First-principles data

InB4Sb5 in Imm2
functional: PET-OMat-S (machine-learned potential)
remark: without LO-TO splitting
highest zone-center phonon frequency: 568 cm-1